First-principles data

gaseous CoO2⁻, quintet, anion of: cobalt dioxide
functional: ωB97X-D3(BJ)
Co-O distance (center to ligand): 1.672 Å
O-Co-O angle: 180 degrees

ScPdSn in P-62c, relaxed using the r2SCAN functional
functional: r²SCAN
product ρλ of resistivity and mean free path (constant mean free path, along a): 76.3 ×10⁻¹⁶ Ω m²
product ρλ of resistivity and mean free path (constant mean free path, along c): 21.9 ×10⁻¹⁶ Ω m²
product ρλ of resistivity and mean free path (constant mean free path, from the conductivity's mean over directions): 41.7 ×10⁻¹⁶ Ω m²

aqueous Ge(OH)$_{3}$-SiH$_{3}$ + F⁻ reaction (Ge–Si cleavage, SiGe cluster model), extra explicit waters: 3, etchant: 1 M, mechanism: associative
functional: ωB97M-V/SMD//B3LYP-D4
remark: this method missed its lab check; ωB97M-V's barriers for Ge and SiGe are far above those from measured etch rates
gas-phase electronic part of the Gibbs energy barrier at 25 °C: -41.1 kJ/mol
continuum solvation part of the Gibbs energy barrier at 25 °C: 112.8 kJ/mol
zero-point part of the Gibbs energy barrier at 25 °C: 9.1 kJ/mol
thermal enthalpy part of the Gibbs energy barrier at 25 °C: -4.7 kJ/mol
entropic (-TΔS) part of the Gibbs energy barrier at 25 °C: 64.8 kJ/mol

amorphous oxide with a metal composition of In:Ga:Zn = 2:1:2, O atom (bonded to 4 In; 3.42 Å from the defect) at an O vacancy holding one H (charge +1; as H on metal; the missing O was bonded to 2 In, 1 Ga and 1 Zn; nearest metals Zn at 1.9 Å, In at 2.2 Å, Ga at 2.4 Å, In at 2.6 Å and Zn at 3.1 Å)
functional: r²SCAN
remark: not checked against measurements; a learned potential made the glass; without the cell's charged background, about 0.2 eV higher per unit of positive charge; with the core hole its sign may differ
initial-state O 1s binding-energy shift (relative to its element's mean in the defect-free film): 0.71 eV
initial-state O 1s binding-energy shift (relative to the same atom without the defect): 0.05 eV

amorphous HfO$_{2}$ with 6.7 OH per 100 Å² of surface, reaction O-H* + Hf(MeCp)2Me2 → O-Hf(MeCp)2Me* + CH4 (Hf(MeCp)2Me2 = dimethylbis(methylcyclopentadienyl)hafnium) at a full inhibitor layer of butanethiol (bound by BuSH + OH* → C4H9S* + H2O; 3.3 per nm²), 10 Pa gas pressure, 1.19 nm² cell
functional: transition-state theory on HSE06-D3(BJ)//r2SCAN+rVV10
remark: not checked against measurements; a surface atom is drawn up, over an unknown barrier; an unconfirmed saddle; one patch of a glass that a learned potential made; with estimated vibrations
log10 of the net rate per site in s⁻¹, ignoring competing reactions (150 °C): -19.7
log10 of the net rate per site in s⁻¹, ignoring competing reactions (250 °C): -16.6
log10 of the net rate per site in s⁻¹, ignoring competing reactions (350 °C): -14.4

InGaZnO$_{4}$ (IGZO) in P2/m, Sn$_{\mathrm{Ga}}$–V$_{\mathrm{Ga}}$ center, Ga and Zn ordered in rows, charge -1, spin 1/2, about C1 symmetry, nucleus: Zn with 4 O at 1.91 to 1.98 Å, 2.3 Å from the atom with the most spin
functional: HSE
remark: this charge is never the stable one; the isotropic part lacks core polarization
principal ⁶⁷Zn hyperfine value (smallest in size): -19.3 MHz
principal ⁶⁷Zn hyperfine value (middle in size): -27.3 MHz
principal ⁶⁷Zn hyperfine value (largest in size): -30.0 MHz

cobalt–technetium neutral-atom pair in isolation, zero of energy at infinitely separated atoms, lowest electronic state obtained
functional: scalar-relativistic MP2
remark: not checked against measurements; far from CCSD(T), as second order isn't enough
interaction energy (1.3 Å apart): 14.76 eV
interaction energy (1.4 Å apart): 4.812 eV
interaction energy (1.6 Å apart): -3.755 eV

RuCp2 adsorbed on bare RuO2(110), non-dissociative adsorption, θ = 0.85 nm⁻²
functional: vdW-DF2
remark: the same calculation in r2SCAN+rVV10 missed its lab check
adsorption energy (negative if bound): -0.94 eV

the aqueous cleavage of the Si-N bond of SiF3-NH2 (a cluster model of silicon nitride) by water, 3 further explicit waters, in pure water, associative path
functional: DLPNO-CCSD(T)/CBS//B3LYP-D4 plus ωB97M-V/SMD solvation
remark: this method missed its lab check; ωB97M-V's Si-N barriers are far below those from measured etch rates
Gibbs energy barrier at 25 °C (largest rise from the reactants or any minimum reached first, even off the path): 35.9 kJ/mol
log10 of the Eyring rate per bond in s⁻¹ (25 °C, in pure water): 6.5

CH$_{3}$C(CH$_{3}$)C(CH$_{3}$)CH$_{3}$* → CH$_{3}$C(CH$_{2}$)C(CH$_{3}$)CH$_{3}$* + H* on the Al-terminated RuAl(100) surface
functional: rev-vdW-DF2
remark: this method missed its lab check
activation barrier from the adsorbed reactant: 0.97 eV
energy of the transition state relative to the gas-phase reactant: 0.33 eV

Si(111) with each top-layer Si atom bearing one H, reaction Si-H* + HfCl4 → Si-HfCl3* + HCl (ligand exchange on a hydrogen-ended surface), 1.15 nm² surface cell
functional: RPBE//r2SCAN+rVV10
remark: not checked against measurements
adsorption energy before reaction (negative if bound): 0.30 eV
reaction energy (from the separated reactants to the separated products): 1.92 eV
reaction energy (from the separated reactants to the adsorbed products, before desorption): 2.27 eV
desorption energy of the gaseous product: -0.35 eV

tellurium–hafnium neutral-atom pair in isolation, collision: head-on, energy: CM frame, electronic state: lowest found
functional: scalar-relativistic LDA
remark: not checked against measurements; lacks spin-orbit coupling, which matters here
distance of closest approach (at 1 eV): 1.919 Å
distance of closest approach (at 3 eV): 1.867 Å
distance of closest approach (at 10 eV): 1.737 Å
distance of closest approach (at 30 eV): 1.533 Å
distance of closest approach (at 100 eV): 1.246 Å

clean W(110) surface, Cl atom (bonded to 3 W of the surface) of reacted SiHCl3 (split into Cl2HSi (on W) and Cl (on W)), coverage 0.88 × 10¹⁴ cm⁻²
functional: r2SCAN ΔSCF on r2SCAN+rVV10 geometries
remark: not checked against measurements; other products may be lower
core-level Cl 2p3/2 binding-energy shift (relative to Cl bonded to Si in gaseous SiHCl3, after adding the adsorbate-free surface's work function): -2.08 eV
initial-state part of the Cl 2p3/2 shift (relative to Cl bonded to Si in gaseous SiHCl3, after adding the adsorbate-free surface's work function): 1.27 eV
final-state (screening) part of the Cl 2p3/2 shift (relative to Cl bonded to Si in gaseous SiHCl3, after adding the adsorbate-free surface's work function): -3.35 eV

SiN(C(CH$_{3}$)(NCH(CH$_{3}$)$_{2}$))(CH(CH$_{3}$)$_{2}$)(ad) on the (110) face of CoSi$_{2}$ ending in a mixed Co–Si layer
functional: RPBE//rev-vdW-DF2
remark: the same calculation in rev-vdW-DF2 missed its lab check
formation energy (against CH4(g), NH3(g), SiH4(g) and H2(g)): 7.79 eV

adlayer of acac on Ni-terminated δ-Ni2Si(100) (axes b < a < c), 1.05 nm² cell, acac: acetylacetonate
functional: RPBE//rev-vdW-DF2
remark: not checked against measurements
mean formation energy per adsorbate (1.0 per nm², against CH4(g), H2O(g) and H2(g)): 6.30 eV
mean formation energy per adsorbate (1.9 per nm², against CH4(g), H2O(g) and H2(g)): 6.28 eV
mean formation energy per adsorbate (2.9 per nm², against CH4(g), H2O(g) and H2(g)): 6.44 eV
mean formation energy per adsorbate (3.8 per nm², against CH4(g), H2O(g) and H2(g)): 6.84 eV

β-silicon nitride, C$_{\mathrm{Si}}$–V$_{\mathrm{Si}}$ center, charge 0, spin 1, about C1 symmetry, nucleus: N with 2 Si at 1.70 to 1.72 Å, with the most spin
functional: HSE
remark: the ground state is unsure
net p spin on the atom (in its PAW sphere): 0.498 electrons